DFT results

r²SCAN run on RhMg₄ [Pbam] finished: electric field gradient V_zz at Rh = -2.54 ×10²¹ V/m², Rh-site field-gradient asymmetry parameter = 0.13
r²SCAN run on Rb2KHoF6 [P21/c] finished: electron effective mass for density of states calculations = 0.53 mₑ, effective DOS N_c (T = 300 K) = 9.8e+18 per cm³, energy separation between the two lowest conduction bands = 1.78 eV, hole effective mass = 47 mₑ, valence band DOS mass = 32 mₑ, N_v at 300 K = 4.6e+21 per cm³
r²SCAN run on ZnAuLa [Pnma] finished: σ_abs/V for a small spherical nanoparticle in water at λ = 400–700 nm = 26 μm²/μm³, σ_abs/V for a small spherical nanoparticle in water at λ = 700–1350 nm = 4.6 μm²/μm³
r²SCAN run on Ca2SnSbO6 [P21/m] finished: reflection dip wavelength λ_dip = 470 nm, reflectivity at the dip = 6 %
r²SCAN run on Li6IrO6 [R-3] finished: distance to the convex hull = 0.0 meV/atom, atomization energy per atom = 4.35 eV/atom, theoretical density = 4.55 g/cm3, formation energy with SOC = -1.773 eV/atom
r2SCAN+U+rVV10 run on KHg2MnCl8 [P-1] finished: number of electrons in occupied 3p states per K atom = 6.0, normalized first moment of the occupied K 3p projected density of states about the VBM = -11.78 eV, number of electrons in occupied 5d states per Hg atom = 10, normalized first moment of the occupied Hg 5d projected density of states about the VBM = -5.33 eV, number of electrons in occupied 3d states per Mn atom = 5.1, normalized first moment of the occupied Mn 3d projected density of states about the VBM = -3.53 eV
r²SCAN run on Co₃Y₄Ge₈ [Pmm2] finished: single-crystal elastic constant C11 = 181 GPa, single-crystal elastic constant C12 = 56.7 GPa, single-crystal elastic constant C13 = 78.4 GPa, single-crystal elastic constant C22 = 172 GPa, single-crystal elastic constant C23 = 68.2 GPa, single-crystal elastic constant C33 = 154 GPa
HSE06 run on YBiMg2O6 [R3] finished: computed VBM–CBM gap = 3.4 eV